HSE06 (partly with r2SCAN force constants) + T-matrix and Boltzmann transport run on 4H-CSi, Mo interstitial (Mo_{i}), polytype 4H, charge state 0, defect conc. 1E20/cm³, directional avg. (remark: the same calculation in r2SCAN missed its lab check; from a small supercell, whose images affect the defect strongly) finished: lattice thermal conductivity at 300 K (with only the defect's force-constant change, as if it had no mass) = 259 W/(m K)
PBEsol ΔSCF on r2SCAN+rVV10 geometries run on clean Pt(111), surface Pt atom (bonded to 9 Pt, and to N of the adsorbate; 0.2 Å above the adsorbate-free surface's top heavy atom; one of 2 alike) beside the adsorbed product of the step SiMe3(NMe2) → SiMe3* + NMe2*, surface concentration Γ = 0.94 nm⁻² (remark: its lab check passed, but had no case like this; the program warned about the relaxation's electronic state; the product may have lower forms) finished: core-level Pt 4f7/2 binding energy (from the Fermi level, calibrated to one measured line) = 71.27 eV, core-level Pt 4f7/2 binding-energy shift (relative to the substrate's own line) = 0.21 eV
HSE06 (relaxed in HSE06) run on O interstitial in amorphous In-Ga-Zn-O (In:Ga:Zn = 2:3:1) (remark: a learned potential made the glass; not checked against measurements, and a related check on crystals missed) finished: standard deviation over sites of the effective correlation energy U = 0.34 eV
HSE06-D3(BJ)//r2SCAN+rVV10 run on α-cristobalite SiO2 cut along the (101) plane and hydroxylated to 4.9 Q³ Si–OH groups per nm², etch step (*O)3SiF + NH3(g) → (*O)2SiF(NH2) + *OH (NH3 breaking the Si-O back bond), simulation cell of 1.63 nm² (remark: r2SCAN+rVV10 missed its lab check on barriers; a higher saddle may lie on the way) finished: activation barrier (from the adsorbed state) = 1.83 eV, transition-state energy (relative to the separated reactants) = 1.04 eV, reverse barrier = 0.73 eV
PBEsol on HSE06 geometries run on Si2N2O [Cmc21], vacancy of N next to a vacancy of Si, charge 0, spin 1/2, about C1 symmetry, nucleus: Si with 1 O at 1.63 Å and 3 N at 1.72 to 1.73 Å, 3.71 Å from the atom with the most spin (remark: the isotropic part lacks core polarization) finished: isotropic ²⁹Si hyperfine coupling a = 1.86 MHz, axial ²⁹Si hyperfine coupling b (A∥ = a + 2b) = -0.26 MHz
HSE06 on r2SCAN geometries run on amorphous In-Ga-Zn-O (In:Ga:Zn = 4:2:3), O atom (of a hydroxyl; neighbours In at 2.23 Å (which has 5 O), In at 2.26 Å (6 O), In at 2.31 Å (5 O); H at 0.995 Å; 1.0 Å from the defect) at interstitial H (charge +1; as a hydroxyl; nearest metals In at 2.6 Å, In at 2.6 Å, In at 2.7 Å, Ga at 2.8 Å and In at 3.0 Å) (remark: such values missed their lab check; a learned potential made the glass) finished: quadrupole coupling C_Q of ¹⁷O = -4.40 MHz, field-gradient asymmetry η = 0.36
HSE06 on r2SCAN geometries run on amorphous In-Ga-Zn-O (In:Ga:Zn = 2:2:1), Ga atom (neighbours O at 1.88, 1.90, 1.97 and 2.12 Å; H at 1.66 Å; nearest metal Zn at 2.74 Å; 1.66 Å from the defect) at interstitial H (charge -1; as H on metal; nearest metals Ga at 1.7 Å, Zn at 1.8 Å, Zn at 2.7 Å, Ga at 3.0 Å and Ga at 3.1 Å) (remark: such values missed their lab check; a learned potential made the glass; usually not the lowest form at this charge) finished: quadrupole coupling C_Q of ⁷¹Ga = -23.7 MHz, field-gradient asymmetry η = 0.83
r2SCAN+rVV10 run on SiH3(NMe2) adsorbed on bare In0.5Ga0.5As(110), not dissociated, surface concentration 0.69E14 cm-2 (remark: the alloy is an ordered stand-in) finished: deformation energy of the surface = 0.13 eV, deformation energy of the adsorbate = 0.19 eV, interaction energy of the deformed adsorbate and surface = -1.34 eV, nonlocal dispersion term of the adsorption energy = -0.37 eV
ωB97X-D3(BJ) run on gaseous CrO(OH)⁺, triplet, cation of: hydroxooxochromium finished: zero-point energy = 0.446 eV
transition-state theory on rev-vdW-DF2//r2SCAN+rVV10 run on clean Ru(0001), RuO4 adsorbed on a full inhibitor layer of 3-hexyne (bound by hexyne → C6H9* + ½ H2; 3.2 per nm²), less one molecule per cell,, 1.57 nm² surface unit cell, gas-phase pressure of 10 Pa (remark: not checked against measurements; with estimated vibrations) finished: log10 of the equilibrium fractional coverage by the intact molecule, ignoring reactions (250 °C) = 0.0
transition-state theory on optB88-vdW//r2SCAN+rVV10 (no better than guessing on published processes) run on bare Cu(111) versus amorphous Ta2O5 with 4.7 OH per nm², initial uptake of HfCl4 after the inhibitor butylphosphonic acid (100 Pa; a full layer wherever it stays), precursor at 10 Pa (remark: r2SCAN+rVV10 missed its lab check on sticking probabilities; first steps on ideal surfaces, not a film's selectivity; one patch of a glass that a learned potential made; the limits are for a further step that takes 1 s or no time; the slab has a lower form; this approach missed its lab check on selectivity; uptake on Cu(111) is rough; uptake on Ta2O5 may be too low) finished: lower limit of log10 of the uptake rate on Cu(111) over that on Ta2O5 (150 °C) = -7.7, lower limit of log10 of the uptake rate on Cu(111) over that on Ta2O5 (250 °C) = -8.5, lower limit of log10 of the uptake rate on Cu(111) over that on Ta2O5 (350 °C) = -9.0, upper limit of log10 of the uptake rate on Cu(111) over that on Ta2O5 (150 °C) = -1.9, upper limit of log10 of the uptake rate on Cu(111) over that on Ta2O5 (250 °C) = -1.3, upper limit of log10 of the uptake rate on Cu(111) over that on Ta2O5 (350 °C) = -0.8
LAK with a full core hole on r2SCAN geometries run on InGaZnO4 quenched into the amorphous state at 3 K ps⁻¹, O atom (of a hydroxyl; neighbours Ga at 1.95 Å (which has 5 O), In at 2.14 Å (6 O); H at 0.982 Å; 0.98 Å from the defect) at interstitial H (charge +1; as a hydroxyl; nearest metals Ga at 2.3 Å, Ga at 2.7 Å, In at 2.8 Å, Zn at 2.9 Å and In at 3.0 Å) (remark: such values missed their lab check; a learned potential made the glass; includes a lasting rearrangement of the glass) finished: shift of the onset of the O K-edge absorption (relative to the same atom without the defect) = 1.89 eV, shift of the centroid of the O K-edge absorption (relative to the same atom without the defect) = 1.31 eV
scalar-relativistic LDA run on pair of neutral Si and Cl atoms in vacuum, lowest-energy electronic solution found, classical scattering integral over the repulsive part of the pair potential, energy as ECM (remark: not checked against measurements) finished: momentum-transfer cross section (at 100 eV) = 3.12 Å², momentum-transfer cross section (at 300 eV) = 1.66 Å², momentum-transfer cross section (at 1000 eV) = 0.740 Å², momentum-transfer cross section (at 3000 eV) = 0.308 Å²
r2SCAN ΔSCF on HSE06 geometries run on all-amorphous Al2O3-on-InGaZnO4 stack, Al atom (bonded to 1 F at 1.73 Å and 3 O at 1.74 to 1.75 Å; bonded to the added F; 3.7 Å into the amorphous Al2O3 from the interface) at an O vacancy with added F (charge +1; 2.3 Å into the amorphous Al2O3 from the interface) in a stack (remark: atoms' shifts narrowly missed their lab check; one small model of the interface; the frozen core made Al's shifts 12% off in test molecules) finished: core-level Al 2p binding-energy shift (relative to the mean line inside the amorphous Al2O3 without the defect) = 0.24 eV
r2SCAN meta-GGA run on amorphous ternary oxide containing indium and zinc in a mole ratio of 1 to 1, O atom (bonded to 4 In at 2.15 to 2.32 Å), pristine structure from quench run 1 (remark: such values missed their lab check; a learned potential made the glass) finished: quadrupole coupling C_Q of ¹⁷O = -2.98 MHz, field-gradient asymmetry η = 0.69
r2SCAN+rVV10 run on OH-terminated m-HfO2(-111) (terminal OH: 2.3 nm⁻², bridging OH: 2.3 nm⁻²), O atom (in C5H6HfO; bonded to H and Hf, and to Hf of the surface) of the adsorbed product of the step (O)2Hf(C5H5)(NMe2)* + H2O → (O)2Hf(C5H5)(OH)* + HNMe2 (earlier: HfCp(NMe2)3 binds at O-H and loses NMe2 as HNMe2, then the grafted group loses NMe2 as HNMe2 to another O-H), surface concentration Γ = 0.76 nm⁻² (remark: the product may have lower forms) finished: bond length O-H = 0.96 Å, bond length O-Hf = 2.14 Å, bond length O-Hf (to the surface) = 2.16 Å, height above the adsorbate-free surface's top heavy atom = 0.3 Å
r2SCAN+rVV10 run on fluorinated silicate glass (SiOF) containing 7 at.% F (Si36F8O68 cell), reaction Si-O + NH3 → Si-NH2 + H-O of one molecule with one Si-O bond, single site chosen for a low-energy TS and product: bond length 1.63 Å, Si under attack bound to 4 O, departing O bound to 2 Si with a bond angle of 123° (remark: the glass is a bond-switching model; other bonds change too) finished: zero-point correction to the energy of the molecule beside the bond before it reacts (relative to the free gas and the empty glass) = 0.15 eV
RPBE ΔSCF on r2SCAN+rVV10 geometries run on (111)-oriented TiN with O on every N site of the next growth layer and H attached to one of every three such O atoms, Mo atom (in ClMoO2; bonded to 2 O and Cl, and to O of the surface) of the adsorbed product of the step O-H* + MoO2Cl2 → O-MoO2Cl* + HCl, surface concentration Γ = 1.08 nm⁻² (remark: its lab check passed, but had no case like this; an idealized termination; its calibration, in a metal, may not carry over; the product may have lower forms; less sure for a transition metal in a compound) finished: core-level Mo 3d5/2 binding energy (from the Fermi level, calibrated to one measured line) = 230.31 eV
PBEsol on r2SCAN geometries run on TiB2 [P6/mmm], Si migration by the interstitial mechanism (remark: not checked against measurements) finished: migration barrier (within the (001) plane) = 3.10 eV, upper bound on the migration barrier (in all three dimensions) = 3.38 eV, energy of the true interstitial above the lowest form, where it takes a host atom's site = 2.51 eV, migration barrier as a true interstitial, never resting on a host atom's site = 0.59 eV
r2SCAN+rVV10//rev-vdW-DF2 run on elementary step SiHSiH* → 2SiH* on the Mo(321) surface (remark: the same calculation in rev-vdW-DF2 missed its lab check) finished: activation barrier from the adsorbed reactant = 0.53 eV
transition-state theory on rev-vdW-DF2//r2SCAN+rVV10 (no better than guessing on published processes) run on bare Co(0001) versus amorphous SiO2 with 4.1 OH per nm², initial uptake of HfCl4 after the inhibitor acetylacetone (enol) (100 Pa; a full layer wherever it stays), precursor at 10 Pa (remark: this method missed its lab check on sticking probabilities; first steps on ideal surfaces, not a film's selectivity; one patch of a glass that a learned potential made; the limits are for a further step that takes 1 s or no time; the slab has a lower form; this approach missed its lab check on selectivity; uptake on Co(0001) is rough) finished: lower limit of log10 of the uptake rate on Co(0001) over that on SiO2 (150 °C) = -7.5, lower limit of log10 of the uptake rate on Co(0001) over that on SiO2 (250 °C) = -8.8, lower limit of log10 of the uptake rate on Co(0001) over that on SiO2 (350 °C) = -9.4, upper limit of log10 of the uptake rate on Co(0001) over that on SiO2 (150 °C) = 0.0, upper limit of log10 of the uptake rate on Co(0001) over that on SiO2 (250 °C) = 0.4, upper limit of log10 of the uptake rate on Co(0001) over that on SiO2 (350 °C) = 0.7
ωB97M-V//ωB97X-D3(BJ) run on PF3⁺ formation by elimination of neutral Ni(PF3) from gas-phase Ni(PF3)2⁺ (remark: not checked against measurements; the double hybrid and the other functionals disagree) finished: dissociation energy at 0 K = 5.75 eV
HSE06 on r2SCAN geometries run on amorphous Ga-Zn oxide (Ga:Zn = 1:1), Ga atom (neighbours O at 1.82, 1.83, 1.83 and 1.88 Å; nearest metal Ga at 3.03 Å; 2.47 Å from the defect) at interstitial H (charge 0; as H on metal; nearest metals Zn at 1.8 Å, Zn at 1.9 Å, Ga at 2.5 Å, Ga at 3.2 Å and Zn at 3.5 Å) (remark: a learned potential made the glass; the structure isn't a minimum in HSE06; this form is never the stable one in HSE06) finished: net s spin on the atom (in its PAW sphere) = -0.002 electrons, net p spin on the atom (in its PAW sphere) = -0.004 electrons, net d spin on the atom (in its PAW sphere) = -0.001 electrons
HSE06 on r2SCAN geometries run on am-Ga2O3, H atom (neighbours Ga at 1.64 Å (which has 3 O), Ga at 2.05 Å (3 O); nearest O at 2.56 and 2.73 Å) at an O vacancy holding one H (charge 0; as H on metal; the missing O was bonded to 3 Ga; nearest metals Ga at 1.8 Å, Ga at 2.2 Å, Ga at 2.2 Å, Ga at 3.0 Å and Ga at 3.2 Å) (remark: not checked against measurements; a learned potential made the glass; this form is never the stable one in HSE06) finished: isotropic ¹H hyperfine coupling = -6.1 MHz, principal ¹H hyperfine value (smallest in size) = -21.7 MHz, principal ¹H hyperfine value (middle in size) = -22.7 MHz, principal ¹H hyperfine value (largest in size) = 26.1 MHz
r2SCAN meta-GGA run on amorphous In-Ga-Zn-O (In:Ga:Zn = 4:1:1), O atom (neighbours In at 2.13 Å (which has 5 O), In at 2.17 Å (6 O), In at 2.19 Å (5 O), In at 2.19 Å (6 O); 2.37 Å from the defect) at an O vacancy holding one H (charge +1; as H on metal; the missing O was bonded to 4 In; nearest metals In at 2.0 Å, In at 2.3 Å, In at 2.6 Å, In at 2.6 Å and In at 3.5 Å) (remark: such values missed their lab check; a learned potential made the glass) finished: quadrupole coupling C_Q of ¹⁷O = 1.74 MHz, field-gradient asymmetry η = 0.49
rev-vdW-DF2 run on substitutional Ga at the Ni site 0.5 Å below the Ni/Si-terminated NiSi(111) surface, lattice constants ordered b < a < c (remark: a host atom moved far off its site) finished: height of Ga above the clean surface's top atoms = -0.32 Å, displacement of Ga from the lattice site = 0.36 Å, distance from Ga to the nearest Ni = 2.47 Å, distance from Ga to the nearest Si = 2.54 Å, Bader charge of Ga = 0.24 e, largest displacement of a host atom = 1.24 Å
LAK on r2SCAN geometries run on amorphous In-Ga-Zn-O (In:Ga:Zn = 5:1:6), O atom (bonded to 2 In, 1 Ga and 1 Zn; 2.99 Å from the defect) at interstitial H (charge -1; as H on metal; nearest metals Zn at 1.7 Å, Zn at 1.7 Å, Ga at 2.8 Å, Zn at 3.0 Å and In at 3.1 Å) (remark: such values missed their lab check; a learned potential made the glass; usually not the lowest form at this charge) finished: quadrupole coupling C_Q of ¹⁷O = 3.00 MHz
ωB97X-D3(BJ) run on gaseous WMe4, name: tetramethyltungsten finished: Hirshfeld charge on the W atom = 0.55 e, Hirshfeld charge on each methyl ligand = -0.14 e, Hirshfeld spin population on the W atom = 1.67, Hirshfeld spin population on each methyl ligand = 0.08
r2SCAN meta-GGA run on Al/Al via interface, fcc (111) on both sides, with 8 F atoms/nm² at the interface, listed from the bottom up, close-packed rows parallel, the two leads twinned (remark: this method missed its lab check; an idealized interface; the parted faces rebuild) finished: work of separation (at the weakest cut) = 0.41 J/m²
rev-vdW-DF2 run on the reaction CH2CHCCH* → CHCHCCH* + H* on Cu(111) finished: C-H distance in the transition state (breaking bond) = 1.79 Å, magnitude of the transition state's imaginary frequency (rigid slab) = 1007 cm-1, net Bader charge on the adsorbate in the transition state = -0.89 e, zero-point correction to the forward barrier = -0.19 eV
r2SCAN meta-GGA run on amorphous ternary oxide containing indium and gallium in a mole ratio of 2 to 1, In atom (bonded to 6 O; 2.57 Å from the defect) at interstitial H (charge -1; as H on metal; nearest metals In at 1.8 Å, In at 2.2 Å, Ga at 2.3 Å, In at 2.6 Å and Ga at 3.5 Å) (remark: not checked against measurements; a learned potential made the glass; usually not the lowest form at this charge; without the cell's charged background, about 0.2 eV higher per unit of positive charge; with the core hole its sign may differ) finished: initial-state In 1s binding-energy shift (relative to its element's mean in the defect-free film) = 0.62 eV, initial-state In 1s binding-energy shift (relative to the same atom without the defect) = 0.24 eV
HSE06-D3(BJ)//r2SCAN+rVV10 run on silicon (100) surface in the 2×1 reconstruction with one fluorine atom at each end of every dimer, etch step (*Si)2CF2 + HF(g) → (*Si)CHF2 + *SiF (HF breaking the C-Si back bond; once the site has reacted with 1 F2; C in place of the reacting Si atom), simulation cell of 1.18 nm² (remark: its k-points omit Γ, so the gap may be too wide) finished: theoretical gap of the thin slab with its surface states (before the step) = 1.92 eV, highest occupied level of the slab (before the step, relative to vacuum) = -7.17 eV, lowest unoccupied level of the slab (before the step, relative to vacuum) = -5.25 eV, theoretical gap of the thin slab with its surface states (at the transition state) = 1.86 eV, theoretical gap of the thin slab with its surface states (with the products adsorbed) = 2.06 eV